DFT results

Crystal & Space group & Case & Method & Remark & Energy of substitution [eV] \\
\hline
CaAgAl6 & P4/mmm & Pb substituting for Al (4-fold site), 1 in 24 & DFT-r2SCAN & - & 0.97 \\
SrBa$_{2}$Sb$_{2}$ & #164 & Bi dopant on a Sb site, on 1 of 12 sublattice sites & DFT (LDA) & doubtful: it includes the strain energy of another functional's geometry & 0.28 \\